Formula  Case  Theory  Electron affinity [eV]
xenotime-type ScAsO₄(110) surface  film 7.2 angstroms in thickness  DFT-PBE  4.71